Within GGA-PBEsol, Ta5WN6 (R3) (at 6 GPa) is found to have a cell parameter a of 5.305 Å, a c lattice constant of 18.24 Å, a density of 13.14 g/cm³, an average nearest-neighbor distance of 1.956 Å and a mean W-site bond distance (CN = 4) of 2.025 Å.